Computed values

- Tl2SeBr2Cl4 (I4/mmm): r2SCAN+rVV10 shifted to the HSE06 gap long-wavelength refractive index 2.42, electronic contribution to the dielectric constant 5.83, n(589 nm) 2.63, static electronic birefringence 0.155, birefringence Δn at 589 nm 0.276, Abbe number Vd 7.1
- BaSb2S4 (Cc): r2SCAN+rVV10 shifted to the HSE06 gap long-wavelength refractive index 2.74, electronic contribution to the dielectric constant 7.51, n(589 nm) 3.05, static electronic birefringence 0.088, birefringence Δn at 589 nm 0.169, E_onset (direct absorption, α = 1/μm) 2.57 eV
- C12H8Br2N4Ni (Fdd2): r2SCAN+rVV10 shifted to the HSE06 gap long-wavelength refractive index 1.85, electronic contribution to the dielectric constant 3.43, n(589 nm) 1.91, static electronic birefringence 0.310, birefringence Δn at 589 nm 0.348, Abbe number Vd 19
- silver zinc tungsten oxide AgZn2WO6 (P1): r2SCAN shifted to the HSE06 gap long-wavelength refractive index 2.37, electronic contribution to the dielectric constant 5.62, n(589 nm) 3.14, static electronic birefringence 0.458, birefringence Δn at 589 nm 1.763, E_onset (direct absorption, α = 1/μm) 2.07 eV
- BaTiPoO6 (P-31c): r2SCAN shifted to the HSE06 gap long-wavelength refractive index 2.06, electronic contribution to the dielectric constant 4.26, n(589 nm) 2.16, static electronic birefringence 0.175, birefringence Δn at 589 nm 0.229, Abbe number Vd 13
- magnesium nickel manganese oxide Mg3Ni3MnO8 (R-3m): r2SCAN+U shifted to the HSE06 gap long-wavelength refractive index 2.02, electronic contribution to the dielectric constant 4.07, n(589 nm) 2.08, static electronic birefringence 0.026, birefringence Δn at 589 nm 0.027, Abbe number Vd 22
- ordered BaSe0.2S0.8 (Immm): r2SCAN+rVV10 shifted to the HSE06 gap long-wavelength refractive index 2.12, electronic contribution to the dielectric constant 4.50, n(589 nm) 2.23, static electronic birefringence 0.001, birefringence Δn at 589 nm 0.001, Abbe number Vd 13
- TlAl(SO4)2 (P-3m1): r2SCAN shifted to the HSE06 gap + spin-orbit coupling long-wavelength refractive index 1.63, electronic contribution to the dielectric constant 2.67, n(589 nm) 1.65, static electronic birefringence 0.010, birefringence Δn at 589 nm 0.010, Abbe number Vd 58
- lithium niobium oxide LiNb3O8 (P21/c): r2SCAN shifted to the HSE06 gap long-wavelength refractive index 2.23, electronic contribution to the dielectric constant 4.97, n(589 nm) 2.30, static electronic birefringence 0.096, birefringence Δn at 589 nm 0.108, Abbe number Vd 25
- K2OsCl4F2 (I4/mmm): r2SCAN+rVV10 shifted to the HSE06 gap long-wavelength refractive index 1.76, electronic contribution to the dielectric constant 3.11, n(589 nm) 1.80, static electronic birefringence 0.111, birefringence Δn at 589 nm 0.120, E_onset (direct absorption, α = 1/μm) 3.21 eV
- AgTiO(PO4) (C2/c): r2SCAN shifted to the HSE06 gap long-wavelength refractive index 2.06, electronic contribution to the dielectric constant 4.25, n(589 nm) 2.15, static electronic birefringence 0.280, birefringence Δn at 589 nm 0.348, Abbe number Vd 13
- thallium bismuth oxide Tl3BiO3 (P21/m): r2SCAN+rVV10 shifted to the HSE06 gap long-wavelength refractive index 2.81, electronic contribution to the dielectric constant 7.87, n(589 nm) 3.35, static electronic birefringence 0.177, birefringence Δn at 589 nm 0.213, E_onset (direct absorption, α = 1/μm) 1.71 eV
- Al(NH3)3Cl3 (P-1): r2SCAN+rVV10 shifted to the HSE06 gap long-wavelength refractive index 1.65, electronic contribution to the dielectric constant 2.71, n(589 nm) 1.66, static electronic birefringence 0.014, birefringence Δn at 589 nm 0.014, Abbe number Vd 57
- C15H16N2O4S (P-1): r2SCAN+rVV10 shifted to the HSE06 gap long-wavelength refractive index 1.72, electronic contribution to the dielectric constant 2.97, n(589 nm) 1.76, static electronic birefringence 0.085, birefringence Δn at 589 nm 0.092, Abbe number Vd 26
- Pb8Y6OF32 (R-3): r2SCAN shifted to the HSE06 gap + spin-orbit coupling long-wavelength refractive index 1.76, electronic contribution to the dielectric constant 3.11, n(589 nm) 1.79, static electronic birefringence 0.006, birefringence Δn at 589 nm 0.007, Abbe number Vd 34
- potassium sodium silver oxide KNa2AgO2 (Pnnm): r2SCAN shifted to the HSE06 gap long-wavelength refractive index 1.84, electronic contribution to the dielectric constant 3.38, n(589 nm) 1.91, static electronic birefringence 0.082, birefringence Δn at 589 nm 0.090, Abbe number Vd 15
- potassium strontium cobalt bromide KSrCoBr5 (C2/c): r2SCAN+U+rVV10 shifted to the HSE06 gap long-wavelength refractive index 1.70, electronic contribution to the dielectric constant 2.88, n(589 nm) 1.73, static electronic birefringence 0.015, birefringence Δn at 589 nm 0.017, Abbe number Vd 32
- FrSbF6 (R-3): r2SCAN shifted to the HSE06 gap long-wavelength refractive index 1.45, electronic contribution to the dielectric constant 2.11, n(589 nm) 1.46, static electronic birefringence 0.008, birefringence Δn at 589 nm 0.008, Abbe number Vd 87
- Tl2NpBr2Cl4 (C2/m): r2SCAN+rVV10 shifted to the HSE06 gap long-wavelength refractive index 1.94, electronic contribution to the dielectric constant 3.78, n(589 nm) 1.99, static electronic birefringence 0.020, birefringence Δn at 589 nm 0.022, Abbe number Vd 27
- K3Ir2H9 (P63/mmc): r2SCAN shifted to the HSE06 gap long-wavelength refractive index 1.81, electronic contribution to the dielectric constant 3.27, n(589 nm) 1.85, static electronic birefringence 0.184, birefringence Δn at 589 nm 0.206, Abbe number Vd 24
- Sc3NTe3 (P21/c): r2SCAN shifted to the HSE06 gap long-wavelength refractive index 3.24, electronic contribution to the dielectric constant 10.5, n(589 nm) 3.91, static electronic birefringence 0.251, birefringence Δn at 589 nm 0.410, E_onset (direct absorption, α = 1/μm) 1.55 eV
- K2CoCl4F2 (C2/m): r2SCAN+U shifted to the HSE06 gap long-wavelength refractive index 1.93, electronic contribution to the dielectric constant 3.73, n(589 nm) 2.25, static electronic birefringence 0.370, birefringence Δn at 589 nm 0.751, E_onset (direct absorption, α = 1/μm) 1.96 eV
- Tl2Au2ThTe4 (C2/m): r2SCAN+rVV10 shifted to the HSE06 gap long-wavelength refractive index 3.53, electronic contribution to the dielectric constant 12.5, n(589 nm) 4.52, static electronic birefringence 0.175, birefringence Δn at 589 nm 0.359, E_onset (direct absorption, α = 1/μm) 1.29 eV
- indium hafnium oxide In2HfO5 (Pnma): r2SCAN shifted to the HSE06 gap long-wavelength refractive index 2.05, electronic contribution to the dielectric constant 4.19, n(589 nm) 2.10, static electronic birefringence 0.063, birefringence Δn at 589 nm 0.058, Abbe number Vd 25